{"compound": "LaCuO2", "space_group": "P63/mmc", "system": "point defect Ni_Cu, substituted fraction x = 1/8", "method": "HSE06", "theoretical energy separation between the highest filled and lowest empty states [eV]": 1.962, "total spin moment ms of the cell [Bohr magnetons]": 1, "maximum site-projected spin moment [Bohr magnetons]": 0.957}
{"compound": "Al4N3P", "space_group": "Pm", "system": "point defect Sb_P, substituted fraction x = 1/4", "method": "DD-r2SCANH", "theoretical energy separation between the highest filled and lowest empty states [eV]": 1.143}
{"compound": "Al6Ge5", "space_group": "R-3c", "system": "point defect Au_Ge (6-fold site), substituted fraction x = 1/20", "method": "r2SCAN+rVV10+SOC", "theoretical energy separation between the highest filled and lowest empty states [eV]": 0.000}
{"compound": "K2PdF4", "space_group": "P4/mmm", "system": "point defect Cl_F, substituted fraction x = 1/16", "method": "PBEsol", "theoretical energy separation between the highest filled and lowest empty states [eV]": 1.392}
{"compound": "SnSiGe2", "space_group": "Amm2", "system": "point defect Ge_Sn^× (next to 4 Ge), 32-atom supercell", "method": "r2SCAN", "theoretical energy separation between the highest filled and lowest empty states [eV]": 0.114}
{"compound": "In3Ga4Sb7", "space_group": "I-4m2", "system": "point defect V_Sb^× (site 2 of 4), 28-atom supercell", "method": "PBEsol", "theoretical energy separation between the highest filled and lowest empty states [eV]": 0.000}
{"compound": "In4PAs3", "space_group": "Pm", "system": "point defect P_As^× (site 3 of 3), 32-atom supercell", "method": "PBEsol", "theoretical energy separation between the highest filled and lowest empty states [eV]": 0.000}
{"compound": "Hg4ZnSe5", "space_group": "I-4m2", "method": "r2SCAN-L", "theoretical energy separation between the highest filled and lowest empty states [eV]": 0.000}
{"compound": "alpha-PbO2", "space_group": "Pbcn", "system": "point defect Lu_Pb, substituted fraction x = 1/16", "method": "PBEsol", "theoretical energy separation between the highest filled and lowest empty states [eV]": 0.000}
{"compound": "In2Ga5PAs6", "space_group": "R3m", "system": "neutral As interstitial, 42-atom cell", "method": "PBEsol", "remark": "doubtful: it relaxed to a cell whose proportions differ from the given one's by over 8%", "theoretical energy separation between the highest filled and lowest empty states [eV]": 0.000}
{"compound": "HfSn4Se10", "space_group": "C2/m", "system": "point defect As_Se (site 4 of 5), substituted fraction x = 1/20", "method": "HSE06+D3(BJ)", "theoretical energy separation between the highest filled and lowest empty states [eV]": 0.000}
{"compound": "In4PAs2Sb", "space_group": "I-4", "method": "r2SCAN", "theoretical energy separation between the highest filled and lowest empty states [eV]": 0.177}
{"compound": "cubic Hf3N4", "system": "point defect Cr_Hf, substituted fraction x = 1/12", "method": "HSE06", "theoretical energy separation between the highest filled and lowest empty states [eV]": 0.807, "total spin moment ms of the cell [Bohr magnetons]": 2, "maximum site-projected spin moment [Bohr magnetons]": 2.143}
{"compound": "Al3B3As4Sb2", "space_group": "P3m1", "system": "point defect Te_As (site 2 of 4), substituted fraction x = 1/12", "method": "PBEsol", "theoretical energy separation between the highest filled and lowest empty states [eV]": 0.000}
{"compound": "InAl3N3P", "space_group": "Pm", "method": "LDA", "theoretical energy separation between the highest filled and lowest empty states [eV]": 0.000}
{"compound": "B-Ta2O5", "space_group": "C2/c", "system": "Na substituting for Ta, 1 in 8", "method": "r2SCAN+D3(BJ)-ATM", "theoretical energy separation between the highest filled and lowest empty states [eV]": 0.880}
{"compound": "MgMoN2", "space_group": "P63/mmc", "system": "Hf substituting for Mo, 25% Hf", "method": "HSE06", "theoretical energy separation between the highest filled and lowest empty states [eV]": 0.065}
{"compound": "Rb2Ag2HfS4", "space_group": "C222", "system": "point defect Sr_Rb, substituted fraction x = 1/8", "method": "HISS", "theoretical energy separation between the highest filled and lowest empty states [eV]": 0.000}
{"compound": "β-InSe", "system": "point defect Sc_Se, substituted fraction x = 1/16", "method": "rVV10", "theoretical energy separation between the highest filled and lowest empty states [eV]": 0.000}
{"compound": "MgCdHg2Te4", "space_group": "R3m", "system": "point defect Zn_Cd, substituted fraction x = 1/4", "method": "PBEsol", "theoretical energy separation between the highest filled and lowest empty states [eV]": 0.000}
{"compound": "beta-Ga2O3", "space_group": "C2/m", "system": "Ni substituting for Ga (6-fold site), 12.5% Ni", "method": "HSE06", "theoretical energy separation between the highest filled and lowest empty states [eV]": 2.097, "total spin moment ms of the cell [Bohr magnetons]": 1, "maximum site-projected spin moment [Bohr magnetons]": 0.896}
{"compound": "MgBeSi2P4", "space_group": "I-4", "system": "point defect In_Si (site 1 of 2), substituted fraction x = 1/10", "method": "DD-r2SCANH", "theoretical energy separation between the highest filled and lowest empty states [eV]": 0.000}
{"compound": "chalcopyrite AgInTe2", "system": "point defect Ti_Ag, substituted fraction x = 1/8", "method": "PBEsol", "remark": "doubtful: the moment doesn't fit the electron count, so bands are partly filled on this k-mesh", "theoretical energy separation between the highest filled and lowest empty states [eV]": 0.000}
{"compound": "PbCdSn2Te4", "space_group": "P-1", "system": "point defect Bi_Sn, substituted fraction x = 1/8", "method": "HSE06", "theoretical energy separation between the highest filled and lowest empty states [eV]": 0.000}
{"compound": "orthorhombic MoO3", "system": "point defect Ag_Mo, 25% Ag doping", "method": "rVV10", "theoretical energy separation between the highest filled and lowest empty states [eV]": 0.000}
{"compound": "PbCd2ZnSe4", "space_group": "Cm", "system": "In substituting for Zn, 1 in 4", "method": "HSE06", "theoretical energy separation between the highest filled and lowest empty states [eV]": 0.000}
{"compound": "Ba2OsHO6", "space_group": "Cm", "method": "HSE06", "remark": "not the ground state", "theoretical energy separation between the highest filled and lowest empty states [eV]": 1.368, "maximum site-projected spin moment [Bohr magnetons]": 0.457}
{"compound": "KNaRu2O6", "space_group": "C2/c", "system": "point defect Sr_K, substituted fraction x = 1/4", "method": "HSE06", "remark": "not the ground state", "theoretical energy separation between the highest filled and lowest empty states [eV]": 1.154, "maximum site-projected spin moment [Bohr magnetons]": 0.510}
{"compound": "BaB2VO6", "space_group": "R-3", "system": "point defect Al_B, substituted fraction x = 1/8", "method": "r2SCANh", "theoretical energy separation between the highest filled and lowest empty states [eV]": 1.757, "total spin moment ms of the cell [Bohr magnetons]": 4, "maximum site-projected spin moment [Bohr magnetons]": 0.902}
{"compound": "NaSe", "space_group": "P63/mmc", "system": "Sb substituting for Se, 1 in 16", "method": "optB88-vdW", "theoretical energy separation between the highest filled and lowest empty states [eV]": 0.000}
{"compound": "SO3", "space_group": "P21/c", "system": "point defect Br_O (site 1 of 3), substituted fraction x = 1/24", "method": "r2SCAN+D3(BJ)", "remark": "doubtful", "theoretical energy separation between the highest filled and lowest empty states [eV]": 1.264}
{"compound": "Ge3Si11", "space_group": "Cm", "system": "neutral Si vacancy (site 2 of 11), 28-atom cell", "method": "vdW-DF3-opt1", "theoretical energy separation between the highest filled and lowest empty states [eV]": 0.000}